First-principles data

At the DFT (LDA) level, IrAuRuAl (space group Pmmm, No. 47) (pressure: 9 GPa) shows an average DOS within approximately ±0.2 eV of the Fermi level of 0.758 states/eV per atom and a Fermi velocity averaged over the Fermi surface of 4.178 10⁵ m/s.

At the DFT (PBE) level, Ni4GeSi (space group P-6m2) shows an average DOS within approximately ±0.2 eV of the Fermi level of 0.597 states/eV per atom.